DFT results

compound  symmetry  functional  result
Rb2USi4O12  P-1  r2SCAN meta-GGA  ΔH_f -3.00 eV per atom
Rh4CuZn3  I4/mmm  r2SCAN meta-GGA  Drude plasma frequency 5.37 eV; rms electron group velocity at E_F 3.91 ×10⁵ m/s; ρλ 8.09 ×10⁻¹⁶ Ω m²; ħω_p,min 5.04 eV; maximum plasma frequency 5.52 eV; ρλ along the most favorable axis 7.27 ×10⁻¹⁶ Ω m²
CaLaSe2  I4_1/amd  r2SCAN+rVV10  ΔH_f -2.25 eV per atom
Cd3In2Cl8  C2/m  HSE06 hybrid DFT  theoretical lowest direct bandgap 3.80 eV; theoretical band gap including spin-orbit coupling 3.69 eV
Y6IrBi2  P-62m  r2SCAN+rVV10  total magnetic moment per atom 0.37 μB/atom
ErTmW2N6  C2/c  r2SCAN meta-GGA  V/N 14.8 Å^3/atom
BaYCuCoO5  P4mm  r2SCAN+U shifted to the HSE06 gap  n_⊥c (λ = 589 nm) 2.79; index of refraction for c-polarized light (589 nm) 2.39
ZrTi5C6  C2/m  r2SCAN meta-GGA  shear modulus 182 GPa; Young's modulus 441 GPa; lateral contraction ratio ν 0.21; D_calc 5.23 g/cm^3; bulk modulus of elasticity 253 GPa; universal elastic anisotropy index 0.01